First-principles data

HSE06 on r²SCAN+rVV10 geometries gives a free-standing (110) film of 10 cation layers cut from zinc blende (F-43m) AlN (hkl relative to a 4.4 Å × 4.4 Å × 4.4 Å cell, unpassivated) (remark: not checked against measurements; the k-mesh can miss a band edge) a VBM depth below the mean vacuum level of the two faces of 6.38 eV, an average electron affinity (EA) of the top and bottom surfaces of 2.35 eV and a theoretical bandgap (counting any surface states) of 4.03 eV.
DFT (r2SCAN) predicts that ZrO2:Sn (Pca2₁, Sn on 18.8% of cation sites) (zero stress, single Zr26Sn6O64 SQS, lowest-energy unconstrained switching path found, 32 f.u. reversed) (remark: not checked against measurements) has a polarisation switching barrier of 25.1 meV per formula unit.